Simulation summary

With PET-MAD-S 1.6 (machine-learned potential), we obtain for GaZnPdRu (110) (space group F-43m) (t_film = 8.5 Å) a γ_surf of 1.75 J m-2.
Calculations on AuPtCa2 (010) (space group P21/m) (t_film = 8.8 Å) with optB88-vdW (remark: doubtful: it includes the strain energy of another functional's geometry) yield a γ_surf of 0.99 J m-2.
With MACE-MPA-0 (machine-learned potential), we obtain for Ga2PtZr (001) (space group Pnma) (t_film = 4.9 Å) a γ_surf of 1.43 J m-2.
With MS-PBEl, we obtain for the (110) surface of RuNi2Cu2Al5 (space group P4/mmm) (8.4 Å film) (remark: doubtful: it includes the strain energy of another functional's geometry) a γ_surf of 1.66 J m-2.